First-principles data

bare GaN(10-10), C atom (bonded to H and 2 C, and to N of the surface) of intact adsorbed RuCp2, coverage 1.01 per nm²; r2SCAN+rVV10 (remark: partly dissociated, with a bond stretched by over 18%); bond length C-H 1.13 Å; bond length C-C 1.52 Å; bond length C-N (to the surface) 1.48 Å; height above the adsorbate-free surface's top heavy atom 1.4 Å
gas-phase ligand exchange Pt(CH3)2(cod) + SiH(CH3)3 ⟶ PtH(CH3)(cod) + Si(CH3)4, cod: 1,5-cyclooctadiene; PBE0-D3(BJ)//ωB97X-D3(BJ) (remark: not checked against measurements); reaction enthalpy at 298 K -42.2 kJ/mol
dissociation of adsorbed CH3N(CH)CH3 into adsorbed N(CH3)2 and CH on the Al-terminated (110) surface of D0₂₃ ZrAl3; rev-vdW-DF2 (remark: not checked against measurements); reaction energy (each species adsorbed separately) -1.36 eV
cubic tungsten (W) (Pm-3n, No. 223), P interstitial, p(P2) = 1 bar, compound formation neglected; RPBE on rescaled r2SCAN geometries (remark: not checked against measurements); log10 of the solubility in P atoms per host atom (100 °C) -46.7; log10 of the solubility in P atoms per host atom (400 °C) -28.2; log10 of the solubility in P atoms per host atom (800 °C) -19.5
amorphous phase of In-Ga-Zn-O with 3:2:1 cation stoichiometry, Zn atom (bonded to 4 O; 3.04 Å from the defect) at interstitial H (charge -1; as a hydroxyl; nearest metals Ga at 2.5 Å, In at 2.6 Å, Zn at 2.6 Å, Zn at 3.0 Å and In at 3.1 Å); LAK on r2SCAN geometries (remark: such values missed their lab check; a learned potential made the glass; it may ionize in a larger cell; metals trap two of the electrons, and in HSE06 such forms are almost never as stable as charge +1; includes a lasting rearrangement of the glass); quadrupole coupling C_Q of ⁶⁷Zn 25.5 MHz
p(2×2)-O on Ru(0001) at a quarter monolayer in hcp hollows, band of the skeletal bend at N bonded to two C and two Ru (mixed with the antisymmetric Ru-N stretch of N bonded to two C and two Ru; the lower in wavenumber of 2 such; one mode per cell) at the reacting site after the step SiMe3(NMe2) → SiMe3* + NMe2*, cell covering 1.0 square nanometres; r2SCAN+rVV10 (remark: not checked against measurements; the product may have lower forms); infrared intensity (per cell, field normal to the surface) 0.1 km/mol
cubic ordered Ga0.75Al0.25P (P-43m, No. 215), F incorporated on the P sublattice, chemically ordered alloy; r2SCAN with HSE06 band edges (remark: such peaks were too low in GaN); emission peak if radiative (electron capture at charge +2) 0.94 eV
a-GeSe, reaction Ge-Se + HCl → Ge-Cl + H-Se of one molecule with one Ge-Se bond, one selected typical bond of 2.4 Å, first shell of 2 Se and 2 Ge around the attacked Ge and 2 Ge around the departing Se, whose bond angle is 96°; r2SCAN+rVV10 (remark: a learned potential made the glass); zero-point correction to the energy of the molecule beside the bond before it reacts (relative to the free gas and the empty glass) 0.02 eV
gas-phase dissociative ionization e⁻ + Al(CH2SiMe3)Cl2 → AlCl2⁺ + CH2SiMe3 + 2 e⁻; CCSD(T)//ωB97X-D3(BJ) (remark: not checked against measurements); thermochemical threshold energy at 0 K 11.49 eV
the aqueous cleavage of the Ti-O bond of Ti(OH)2F-OTi(OH)3 (a cluster model of TiO2) by HF2⁻, 3 further explicit waters, etchant at 1 mol/L, a path on which the metal first binds the new group; ωB97M-V/C-PCM//B3LYP-D4 (remark: this method missed its lab check; includes the metal's uptake of water; the metal may hold too few waters; forms with a further bridge, which can be much lower, were left out); Gibbs energy of the reactant complex relative to the separated reactants (25 °C) -27.6 kJ/mol; Gibbs energy of the first transition state relative to the separated reactants (Ti-F forms, 25 °C) -13.4 kJ/mol; Gibbs energy of the first intermediate relative to the separated reactants (with the bond whole and a new group other than water on the metal, 25 °C) -63.3 kJ/mol; Gibbs energy of the second transition state relative to the separated reactants (Ti-F forms, 25 °C) -29.1 kJ/mol; Gibbs energy of the second intermediate relative to the separated reactants (with the bond whole and a new group other than water on the metal, 25 °C) -89.0 kJ/mol; Gibbs energy of the third transition state relative to the separated reactants (Ti-O breaks, 25 °C) -23.2 kJ/mol
amorphous In-Ga-Zn oxide (In:Ga:Zn = 2:1:2), O atom (bonded to 2 Ga and 1 Zn; 3.43 Å from the defect) at an O vacancy with one H 3.5 Å away (charge -1; as H on metal; the missing O was bonded to 2 In and 1 Zn; the metals nearest to the vacant site are In at 1.6 Å, Zn at 1.7 Å, Zn at 1.8 Å, In at 3.6 Å and Zn at 4.0 Å); HSE06 on r2SCAN geometries (remark: such values missed their lab check; a learned potential made the glass; metals trap two of the electrons, and in HSE06 such forms are almost never as stable as charge +1); quadrupole coupling C_Q of ¹⁷O 4.06 MHz
W monomer at an A step (square microfacet) on Ag(111); DFT-PBEsol (remark: the same calculation in r2SCAN+rVV10 missed its lab check on barriers; the adatom is metastable, as it's lower once it enters or rearranges the surface); hopping barrier on the upper terrace 0.053 eV; hopping barrier along the step's foot 0.493 eV; barrier for descending the step by a hop, from its upper edge 0.658 eV; Ehrlich-Schwoebel barrier by a hop (descent saddle less terrace saddle) 0.606 eV; barrier for descending the step by exchange, from its upper edge 0.032 eV; Ehrlich-Schwoebel barrier by exchange (descent saddle less terrace saddle) -0.020 eV
clean rhodium (111) surface, ordered monolayer of the alcohol C18H38O (R-OH → RO* + ½ H2, R = octadecyl), areal density 5.36 nm⁻², 1-molecule supercell; rev-vdW-DF2 (remark: this kind of calculation missed its lab check; such changes were mostly too negative); change in work function on coating -1.66 eV
N replacing Si near the interface of SiO2 on Si(001), 1.5 Å into the Si from interface 2, at a site bonded to 2 O + 2 Si, Fermi level at the VBM of Si, against N2 molecules and Si; HISS (remark: one site in one model; a nearby site is lower; a lower state of another sort isn't counted; includes a wider rearrangement of the stack; its rebonding leaves an atom further out short of a bond; not checked against measurements); formation energy (charge -1) 3.22 eV
gaseous WF2Cl4, name: tetrachlorodifluorotungsten; binary-encounter-Bethe (BEB) theory on G0W0 levels//ωB97X-D3(BJ) (remark: not checked against measurements); electron-impact ionization rate coefficient (Maxwellian electrons, kT = 2 eV) 2.6e-16 m³/s; electron-impact ionization rate coefficient (Maxwellian electrons, kT = 3 eV) 2.7e-15 m³/s; electron-impact ionization rate coefficient (Maxwellian electrons, kT = 5 eV) 2.2e-14 m³/s; electron-impact ionization rate coefficient (Maxwellian electrons, kT = 10 eV) 1.3e-13 m³/s
P_In point defect close to the Al2O3/InP(001) interface, In-terminated on the InP side, 8.6 Å into the InP from interface 2, the lower cation-terminated (001) face of InP against Al2O3, at a site bonded to 4 P; TASK (remark: one site in one model; the same calculation in HSE06 missed its lab check); transition level above valence band of InP (+1/0) 0.80 eV; transition level above valence band of InP (0/-1) 1.75 eV
cubic titanium monocarbide (TiC) (Fm-3m, No. 225), Os interstitial; DFT (r2SCAN); Bader charge of Os -0.48 e; magnetic moment of Os 0 μB; relaxation volume 22.4 Å³; shortest Os-C distance 2.18 Å; shortest Os-Ti distance 2.25 Å
the gas-phase dissociative ionization e⁻ + AlCl(NiPr2) → AlCl⁺ + NiPr2 + 2 e⁻; CCSD(T)//ωB97X-D3(BJ) (remark: not checked against measurements); thermochemical threshold energy at 0 K 11.11 eV
a-Hf0.5Zr0.5O2/a-SiO2 interface with a nearby oxygen vacancy, 1.9 Å into the amorphous SiO2 from interface 1, total charge 0, reaction: Si-Si + H2 → Si-H + H-Si; hybrid DFT (HSE06) (remark: one path at one site in one model; may include a change elsewhere in the stack; not checked against measurements); energy of the initial state relative to the neutral site alone and H2 in the gas 0.12 eV; energy of the transition state relative to the neutral site alone and H2 in the gas 2.88 eV; energy of the final state relative to the neutral site alone and H2 in the gas 0.69 eV
unsupported 6-cation-layer ZrO2 (010) slab cleaved from the centrosymmetric orthorhombic Pbcn phase, planes indexed using lattice constants 5.0, 5.6, 5.2 Å, after adsorption of 1 H2O on each face of the 26 Å² cell; LDA on r2SCAN+rVV10 geometries (remark: not checked against measurements; the Pbcn crystal isn't quite a minimum; it may have no barrier to the lower form; sensitive to the arrangement of H; only metastable); magnitude of the difference between its faces' vacuum levels 0.01 eV
interstitially incorporated Ta in amorphous SiO2, q = +1 e, averaged over the simulation cells; DFT (r2SCAN) (remark: a learned potential made the glass; an electronic state is unsure); Bader charge of Ta (at the transition state of migration) 1.42 e; net spin moment (at the transition state of migration) 1 μB; distance from Ta to its nearest atom (at the transition state of migration) 1.88 Å; strain energy of the glass (at the transition state of migration) 6.67 eV
diamond-cubic Ge (Fd-3m), C on Ge's site next to a vacancy of Ge, at the measured lattice, charge -1, spin 1/2, about Cs symmetry, nucleus: Ge with 4 Ge at 2.44 to 2.48 Å, 3.55 Å from the atom with the most spin; DD-PBE0 on HSE06 geometries (remark: sensitive to the k-mesh); net spin on the atom (in its Voronoi cell) 0.038 electrons
CoSi (P213), randomly placed interstitial C atoms, 12.0 per 100 lattice sites, begun with parallel moments, atoms at rest, averaged over directions, two spin channels in parallel; r2SCAN + Kubo-Greenwood on PBEsol geometries (remark: not checked against measurements; spin mixing could raise it; unreliable and perhaps mostly an artifact, as the method gives even the perfect crystal a sizable resistivity; the host has few or slow carriers, so it may be off severalfold; the interstitials may not be on their most stable site; another site could change it twofold or more; the lattice partly rebuilt itself on relaxing; a cell changed shape, which a film might not allow; not fully relaxed; this functional tends to overestimate metals' moments); residual resistivity 377 μΩ cm; residual resistivity per defect concentration 31 μΩ cm per % of sites
product complex for the gas-phase abstraction reaction NiCl2 + GeH3 → NiCl + GeH3Cl, 2S+1 = 2; PBE0-D3(BJ)//ωB97X-D3(BJ) (remark: not checked against measurements); enthalpy at 298 K relative to the separated reactants -156.9 kJ/mol